{"compound": "Al2In3P3Sb2", "space_group": "Cm", "method": "r2SCAN", "energy of mixing from In5P3Sb2 and Al5P3Sb2 in the Cm structure [meV/atom]": 10.83}
{"compound": "Al3In2P3Sb2", "space_group": "Cm", "method": "HSE06", "remark": "doubtful: it includes the strain energy of another functional's geometry", "energy of mixing from In5P3Sb2 and Al5P3Sb2 in the Cm structure [meV/atom]": 14.91}